Task: estimate the r²SCAN result for a Ga atom (bonded to 5 O; 3.78 Å from the defect) at an O vacancy (charge +2; the missing O was bonded to 2 In and 1 Zn; nearest metals Zn at 2.1 Å, In at 2.2 Å, In at 2.4 Å, Ga at 3.1 Å and Ga at 3.4 Å) in InGaZnO4 with an amorphous structure (remark: not checked against measurements; a learned potential made the glass; without the cell's charged background, about 0.2 eV higher per unit of positive charge; with the core hole its sign may differ).
Answer: initial-state Ga 1s core-level binding energy shift relative to the Ga average in the defect-free film 0.02 eV and defect-induced initial-state shift in the Ga 1s binding energy of the same atom 0.14 eV